Compound, Case, Theory, Remark, Enthalpy at 298 K relative to the separated reactants [kJ/mol]
the reactant complex of the gas-phase insertion NiCl2 + SiF2 → Ni(SiClF2)Cl, triplet, PW6B95-D3(BJ)//ωB97X-D3(BJ), not checked against measurements, -69.2
the reactant complex of the gas-phase abstraction MoH2(EtCp)2 + NH2 → MoH(EtCp)2 + NH3, doublet, PW6B95-D3(BJ)//ωB97X-D3(BJ), not checked against measurements, -14.4
pre-reaction complex of the gas-phase ligand exchange RuCl2(CO)3 + SiH3N(CH3)2 → Ru(N(CH3)2)Cl(CO)3 + SiH3Cl, singlet, ωB97M-V//ωB97X-D3(BJ), not checked against measurements, -143.5
the product complex of the gas-phase ligand exchange Rh(C2H4)2(acac) + SiH2Cl2 → Rh(C2H4)2Cl + SiH2ClOC(CH3)(CHC(CH3)(O)), singlet; acac: acetylacetonate, ωB97M-V//ωB97X-D3(BJ), not checked against measurements, -38.2
the product complex of the gas-phase ligand exchange BBr3 + Al(CH3)2Cl → BBr2Cl + Al(CH3)2Br, singlet, PBE0-D3(BJ)//ωB97X-D3(BJ), not checked against measurements, -51.2
product complex for the gas-phase ligand-exchange reaction Rh(CH3)3F3 + Al(CH3)3 → Rh(CH3)4F2 + Al(CH3)2F, doublet, PW6B95-D3(BJ)//ωB97X-D3(BJ), "not checked against measurements; a species has a lower, rearranged form", -339.8
reactant complex of the gas-phase abstraction Al(CH3CH(CH3)O)(CH3)2 + CF3 → Al(CH3CH(CH3)O)(CH2)(CH3) + CHF3, doublet, r2SCAN-D4//ωB97X-D3(BJ), not checked against measurements, -22.9
the reactant complex of the gas-phase protolysis Sc(CH3O)Br2 + CH3OH → Sc(CH3O)2Br + HBr, singlet, PW6B95-D3(BJ)//ωB97X-D3(BJ), not checked against measurements, -119.5